According to r2SCAN, BaCaF2Br2 (P4mm) has an average electron effective mass of 0.58 m0. At the MACE-MPA-0 (machine-learned potential) level, HfNbCr4 (F-43m) (-1.5% biaxial strain in the (110) plane) (remark: without LO-TO splitting) shows a top zone-centre optical mode of 311 cm-1. At the PBEsol level, CsSc2F7 (Cmmm) shows a bulk modulus B_0 of 82 GPa. According to r2SCAN, Na4AuBr3 (Cmmm) has an average electron effective mass of 0.35 m0. At the PET-OMAD-S (machine-learned potential) level, LaY2NC2 (P-3m1) (+1% biaxial strain in the (0001) plane) (remark: without LO-TO splitting) shows a top zone-centre optical mode of 562 cm-1. At the HSE06 level, SnGeSe4 (Cmmm) shows a cell volume per atom of 25.9 Å3/atom. At the PBEsol level, ScAg5 (P4/mmm) shows a directionally averaged bare plasma frequency of 5.555 eV, an ab-plane unscreened plasma frequency of 5.291 eV, a Drude plasma energy ħω_p along the c axis of 6.049 eV, a bulk resistivity × MFP, directional mean of 11.43 10⁻¹⁶ Ω m², a bulk resistivity × MFP, basal plane of 12.79 10⁻¹⁶ Ω m² and a ρλ along the c-axis of 9.429 10⁻¹⁶ Ω m². At the HSE06 level, BaSrZnAg (F-43m) shows a cell volume per atom of 33.2 Å3/atom.